Calculated properties

At the DFT-r2SCAN level, SiGe (F-43m) with B on 1.56% of the Ge sites (3.7×10²⁰ cm⁻³) (ordered alloy, periodic array of neutral dopants, at the undoped r2SCAN lattice, no spin-orbit coupling) (remark: the same calculation in HSE06 missed its lab check) shows a calculated change in the band gap (undoped host with as many holes in jellium) of 0.008 eV, an optical effective mass (undoped host with as many holes in jellium) of 0.299 m_e and a unscreened plasma energy (undoped host with as many holes in jellium) of 1.30 eV.